Computed values

1. alpha-Al2O3 (space group R-3c), Si on Al's site next to Zr on Al's site, charge +1, spin 1/2, about C1 symmetry, nucleus: Zr with 6 O at 1.99 to 2.19 Å, part of the defect and with the most spin: HSE06 (remark: hardly checked against measurements for such a metal; this charge is never the stable one; much of the isotropic part may be the PAW potential's error; the isotropic part is numerically unsure by about 3 MHz; the orbital term is left out, and may be large; the isotropic part lacks core polarization) isotropic ⁹¹Zr hyperfine coupling a 135 MHz
2. monoclinic ZrO2 (space group P21/c), F on O's site next to Sr on Zr's site, charge 0, spin 1/2, on the O site with 3 Zr at a mean 2.09 Å, about C1 symmetry, nucleus: Zr with 7 O at 2.05 to 2.25 Å, 3.12 Å from the atom with the most spin: r2SCAN on HSE06 geometries (remark: this charge is never the stable one; the isotropic part is numerically unsure by about 3 MHz; the isotropic part lacks core polarization; in a test radical the isotropic part was over 25% off the all-electron value) isotropic ⁹¹Zr hyperfine coupling a 4.23 MHz
3. ZrSiO4 (space group I41/amd), F on O's site next to La on Zr's site, charge +1, spin 1/2, about C1 symmetry, nucleus: Zr with 8 O at 2.05 to 2.31 Å, 2.11 Å from the atom with the most spin: HSE06 (remark: the defect's images may have set the spin's place; the isotropic part is numerically unsure by about 3 MHz; the isotropic part lacks core polarization) isotropic ⁹¹Zr hyperfine coupling a 10.7 MHz
4. ordered Hf0.5Zr0.5O2 (space group Pc, monoclinic), yttrium–hydrogen defect pair (Y_Zr–H_i), polar orthorhombic phase, Hf and Zr in alternate (001) planes, charge +1, spin 1/2, about C1 symmetry, nucleus: Zr with 7 O at 2.07 to 2.20 Å and 1 H at 2.43 Å, 3.2 Å from the atom with the most spin: r2SCAN on HSE06 geometries (remark: a lower, rearranged state exists; the isotropic part is numerically unsure by about 3 MHz; the isotropic part lacks core polarization; in a test radical the isotropic part was over 25% off the all-electron value) isotropic ⁹¹Zr hyperfine coupling a 2.48 MHz
5. A-La2O3, zirconium–vacancy defect pair (ZrLa–VO), charge -2, spin 3/2, on the O site with 4 La at a mean 2.39 Å, about C3v symmetry, nucleus: Zr with 3 O at 2.06 Å, part of the defect, 3.42 Å from the atom with the most spin: r2SCAN on HSE06 geometries (remark: hardly checked against measurements for such a metal; the isotropic part is numerically unsure by about 3 MHz; the isotropic part lacks core polarization; in a test radical the isotropic part was over 25% off the all-electron value) isotropic ⁹¹Zr hyperfine coupling a 48.9 MHz
6. monoclinic HfO2 (space group P21/c, monoclinic), zirconium–zirconium defect pair (ZrHf–ZrHf), charge -1, spin 1/2, about C1 symmetry, nucleus: Zr with 7 O at 2.10 to 2.27 Å, part of the defect, 3.29 Å from the atom with the most spin: r2SCAN on HSE06 geometries (remark: hardly checked against measurements for such a metal; much of the isotropic part may be the PAW potential's error; the isotropic part is numerically unsure by about 3 MHz; the orbital term is left out, and may be large; the isotropic part lacks core polarization; in a test radical the isotropic part was over 25% off the all-electron value) isotropic ⁹¹Zr hyperfine coupling a 39.8 MHz